Computed values

r2SCAN+D3(BJ) gives ILuO [P4/nmm] (on the lattice of NpOI) a modulus of rigidity (Hill average) of 18.85 GPa, a Hill-averaged Young's modulus of 43.21 GPa, an elastic stiffness constant C11 of 93.06 GPa, an elastic stiffness constant C12 of -0.10 GPa and an elastic stiffness constant C13 of 4.94 GPa. MACE-MPA-0 (machine-learned potential) gives Ir3Ru3W2 [P-3m1] (on the lattice of Nb2Ir3Ru3) a modulus of rigidity (Hill average) of 179.4 GPa, a Hill-averaged Young's modulus of 455.3 GPa, an elastic stiffness constant C11 of 601.5 GPa, an elastic stiffness constant C12 of 196.1 GPa, an elastic stiffness constant C13 of 193.1 GPa and an elastic stiffness constant C33 of 583.1 GPa. PET-OMat-S (machine-learned potential) predicts that Hf2N4Ta3 [P-3m1] has a modulus of rigidity (Hill average) of 86.24 GPa, a Hill-averaged Young's modulus of 233.8 GPa, an elastic stiffness constant C11 of 418.8 GPa, an elastic stiffness constant C12 of 165.5 GPa, an elastic stiffness constant C13 of 215.0 GPa and an elastic stiffness constant C33 of 394.2 GPa. PBEsol gives AlLuSe4Zn [I-4] a modulus of rigidity (Hill average) of 7.66 GPa, a Hill-averaged Young's modulus of 20.68 GPa, an elastic stiffness constant C11 of 54.10 GPa, an elastic stiffness constant C12 of 21.79 GPa and an elastic stiffness constant C13 of 27.92 GPa. MACE-MPA-0 (machine-learned potential) gives HfN3V2 [P21/m] (on the lattice of HfTi2N3) a modulus of rigidity (Hill average) of 61.47 GPa, a Hill-averaged Young's modulus of 162.4 GPa, a ν_H of 0.321, a longitudinal sound speed in the polycrystalline material of 5.201 km s⁻¹, an aggregate shear-wave velocity V_S of 2.670 km s⁻¹ and a Θ_D (elastic) of 408.6 K. PBEsol predicts that Hg2MgSTe2 [P3m1] has a modulus of rigidity (Hill average) of 14.12 GPa, a Hill-averaged Young's modulus of 38.18 GPa, an elastic stiffness constant C11 of 68.37 GPa, an elastic stiffness constant C12 of 34.56 GPa, an elastic stiffness constant C13 of 28.42 GPa and an elastic stiffness constant C33 of 68.71 GPa. MACE-MPA-0 (machine-learned potential) gives CuGa2MnPt2Ti2 [P-4m2] a modulus of rigidity (Hill average) of 44.58 GPa, a Hill-averaged Young's modulus of 121.6 GPa, an elastic stiffness constant C11 of 213.3 GPa, an elastic stiffness constant C12 of 116.6 GPa, an elastic stiffness constant C13 of 139.7 GPa and an elastic stiffness constant C33 of 149.5 GPa. MACE-MPA-0 (machine-learned potential) gives CGeSc6 [P2/m] a modulus of rigidity (Hill average) of 17.89 GPa, a Hill-averaged Young's modulus of 48.57 GPa, a ν_H of 0.358, a longitudinal sound speed in the polycrystalline material of 4.915 km s⁻¹, an aggregate shear-wave velocity V_S of 2.313 km s⁻¹ and a Θ_D (elastic) of 276.6 K. EAM (force field) predicts that AuCu3Pd [C2/c] has a modulus of rigidity (Hill average) of 28.97 GPa, a Hill-averaged Young's modulus of 80.73 GPa, a ν_H of 0.393, a longitudinal sound speed in the polycrystalline material of 3.693 km s⁻¹, an aggregate shear-wave velocity V_S of 1.548 km s⁻¹ and a Θ_D (elastic) of 218.5 K. MACE-MPA-0 (machine-learned potential) gives AuSe2Sr [C2/m] a modulus of rigidity (Hill average) of 10.14 GPa, a Hill-averaged Young's modulus of 27.89 GPa, a ν_H of 0.375, a longitudinal sound speed in the polycrystalline material of 2.798 km s⁻¹, an aggregate shear-wave velocity V_S of 1.251 km s⁻¹ and a Θ_D (elastic) of 137.8 K. PET-OMat-S (machine-learned potential) predicts that Al4Co4NiRu [P4/mmm] has a modulus of rigidity (Hill average) of 94.43 GPa, a Hill-averaged Young's modulus of 240.5 GPa, an elastic stiffness constant C11 of 243.9 GPa, an elastic stiffness constant C12 of 139.8 GPa, an elastic stiffness constant C13 of 137.7 GPa and an elastic stiffness constant C33 of 274.0 GPa. PET-MAD-S 1.6 (machine-learned potential) predicts that ordered Hg0.25Zn0.75S0.5Te0.5 [R3m] has a modulus of rigidity (Hill average) of 23.14 GPa, a Hill-averaged Young's modulus of 60.74 GPa, an elastic stiffness constant C11 of 84.08 GPa, an elastic stiffness constant C12 of 34.56 GPa, an elastic stiffness constant C13 of 35.40 GPa and an elastic stiffness constant C33 of 111.2 GPa. PET-OMat-S+D3(BJ) (machine-learned potential) gives Li2SiSe3 [Cc] a modulus of rigidity (Hill average) of 13.01 GPa, a Hill-averaged Young's modulus of 34.65 GPa, a ν_H of 0.332, a longitudinal sound speed in the polycrystalline material of 3.829 km s⁻¹, an aggregate shear-wave velocity V_S of 1.919 km s⁻¹ and a Θ_D (elastic) of 229.2 K. MACE-MPA-0 (machine-learned potential) gives Al2MgO6Si [R-3] a modulus of rigidity (Hill average) of 131.5 GPa, a Hill-averaged Young's modulus of 323.4 GPa, an elastic stiffness constant C11 of 422.0 GPa, an elastic stiffness constant C12 of 124.8 GPa, an elastic stiffness constant C13 of 72.51 GPa and an elastic stiffness constant C33 of 414.1 GPa. PET-OMAD-S+D3(BJ) (machine-learned potential) gives ordered Sr1.5Ca1.5As2Bi [P-62m] a modulus of rigidity (Hill average) of 23.30 GPa, a Hill-averaged Young's modulus of 59.34 GPa, an elastic stiffness constant C11 of 66.49 GPa, an elastic stiffness constant C12 of 34.05 GPa, an elastic stiffness constant C13 of 26.06 GPa and an elastic stiffness constant C33 of 88.62 GPa. PET-OMat-S (machine-learned potential) predicts that InMn4NiSe8 [F-43m] has a modulus of rigidity (Hill average) of 20.92 GPa, a Hill-averaged Young's modulus of 56.04 GPa, an elastic stiffness constant C11 of 78.53 GPa, an elastic stiffness constant C12 of 47.92 GPa, an elastic stiffness constant C44 of 25.80 GPa and a ν_H of 0.339.